Simulation summary

The (11-20) surface plane of AuBa6Ni (P-31c) (7.7 Å slab) was studied in DFT (PBEsol), where its DOS within ~0.2 eV of E_F equals 1.006 states/eV per atom.

Within r2SCAN meta-GGA, the (11-20) surface plane of AgBi2Pt (P-3m1) (8.9 Å slab) is found to have an E_surf of 0.67 J m-2.